Computed values

compound; symmetry; case; method; remark; result
capture of a free electron by vapor-phase LaCl2(NCO) with dissociation to LaCl2⁻ + NCO; -; -; r2SCAN-D4//ωB97X-D3(BJ); not checked against measurements; thermochemical threshold energy at 0 K 3.89 eV
initially bare Si0.5Ge0.5(100), with buckled dimers (p(2×2)), after adsorbing 0.8 HF per nm²; -; 1.23 nm² cell; r2SCAN+rVV10; "from a provisional projection; one random arrangement of the alloy"; "mean F-Si ICOHP (added F bonded to 1 Si) -7.97 eV; mean F-Si bond order ICOBI (added F bonded to 1 Si) 0.65"
amorphous Al2O3 with 7.2 OH per nm²; -; "MoCl5 adsorbed on a full inhibitor layer of hexanethiol (bound by HexSH + OH* → C6H13S* + H2O; 4.5 per nm²), less one molecule per cell,, 1.11 nm² cell"; transition-state theory on rev-vdW-DF2//r2SCAN+rVV10; "not checked against measurements; one patch of a glass that a learned potential made; the slab has a lower form; with estimated vibrations"; "Arrhenius activation energy of molecular desorption (400 °C) 0.57 eV; log10 of the rate constant of molecular desorption in s⁻¹ (250 °C) 11.0; log10 of the rate constant of molecular desorption in s⁻¹ (400 °C) 12.3; log10 of the rate constant of molecular desorption in s⁻¹ (550 °C) 13.1"
bare Rh(111); -; "C atom (in C2H6N; bonded to 3 H and N; one of 2 alike) of reacted Ta(NMe2)5 (split into C8H24N4Ta (on Rh) and C2H6N (on Rh)), coverage 1.01 per nm²"; r2SCAN ΔSCF on r2SCAN+rVV10 geometries; "its lab check passed, but had no case like this; other products may be lower"; core-level C 1s binding energy (from the Fermi level, calibrated to one measured line) 285.23 eV
hexagonal vanadium disilicide; P6_222; Co atom occupying a vanadium lattice site (Co_V); LAK + defect scattering theory; "not checked against measurements; only the initial slope, as a whole at.% may add far less"; residual resistivity in the dilute limit (averaged over directions) 73.4 μΩ cm per at.%
indium zinc oxide (amorphous, 2 In per 1 Zn); -; "O atom (bonded to 1 In and 3 Zn; 2.82 Å from the defect) at an O vacancy holding one H (charge +1; as H on metal; the missing O was bonded to 2 In and 2 Zn; nearest metals In at 2.1 Å, Zn at 2.2 Å, Zn at 2.6 Å, In at 2.6 Å and Zn at 3.3 Å)"; DFT (r2SCAN); "such values missed their lab check; a learned potential made the glass"; "quadrupole coupling C_Q of ¹⁷O -2.50 MHz; field-gradient asymmetry η 0.38"
HfF4(100); -; reaction Hf(CF3COO)* + 3 F* → Hf vacancy + HfF3(CF3COO)(g) at a top Hf atom (originally bonded to 6 F), 1.52 nm² cell; HSE06-D3(BJ)//r2SCAN+rVV10; not checked against measurements; desorption energy of the etch product 3.58 eV
a-SiO2 with an OH site density of 4.1 sites/nm²; -; "reaction O-H* + MoO2Br2 → O-MoO2Br* + HBr at a full inhibitor layer of bis(dimethylamino)dimethylsilane (bound by SiMe2(NMe2)2 + H* → SiC4H12N* + C2H7N; 2.1 per nm²), less one molecule per cell,, lateral cell area: 1.45 nm²"; optB88-vdW//r2SCAN+rVV10; "not checked against measurements; a higher saddle may lie on the way; an unconfirmed saddle; one patch of a glass that a learned potential made; the reference layer relaxed to a lower form; the slab has a lower form"; "transition-state energy (relative to the separated reactants) -0.08 eV; activation barrier (from the adsorbed state) 0.68 eV; shift of the transition-state energy by the inhibitor (inhibited less uninhibited surface, each at its best site) -0.09 eV"
substitutional Rh on the Zr site in amorphous ZrB2; -; averaged over sites; PBEsol on r2SCAN geometries; "not checked against measurements; a learned potential made the glass; sites were chosen for an easy hop of the host's atom"; barrier to hop into a neighbouring Zr vacancy 1.42 eV
thermally activated ALD of Ir on the (111) face of iridium by dosing bis(ethene)(cyclopentadienyl)iridium and then O3; -; doses: 10 Pa for 2 s then 100 Pa for 10 s, with 5 s purges; a mean-field microkinetic model on r2SCAN+rVV10//rev-vdW-DF2 (worse than guessing on published processes); "this model missed its lab check; the model has no sink for the precursor's carbon, so any that stays limits growth; saturation is unsure, as dense layers rebuild the surface; self-limited growth"; net Ir growth per cycle (400 °C) 2.4 atoms/nm²
interstitial Mg in amorphous MgSiO3; -; for q = 0, averaged over cells with only the lowest-energy site of each counted; r2SCAN+rVV10 on r2SCAN geometries; "not checked against measurements; a learned potential made the glass"; "solution energy (against bulk Mg) -0.50 eV; solution energy (against a free Mg atom) -2.31 eV"
gaseous RuMe⁻; -; triplet, anion of: methylruthenium; r2SCAN-D4//ωB97X-D3(BJ); the singlet is spin-contaminated, so the true gap is probably about twice this; electronic energy of the singlet relative to the triplet 0.56 eV